Computed values

When ordered BeSn0.5Si0.5As2 (Pc, #7) is calculated with DFT (r2SCAN), the average volume per atom is 21 Å³ per atom.

When MgInF3 (Pm-3m, #221) is calculated with r2SCAN+rVV10, the average volume per atom is 13 Å³ per atom.

When TiW4 (I4/m, #87) is calculated with DFT (r2SCAN), the average volume per atom is 16 Å³ per atom.

We ran hybrid DFT (HSE06) on LaAsO3 (P2_1/c, #14) and found that its average volume per atom is 15 Å³ per atom.